Computed values

(11-20)-oriented trigonal TaWC surface in P3m1, thickness t = 4.6 Å / PBEsol / DOS near E_F (about ±0.2 eV) 0.827 states/eV per atom
(0001)-oriented hcp Ni surface in P63/mmc, thickness t = 11.9 Å / WC / magnetic moment per atom 0.64 μB/atom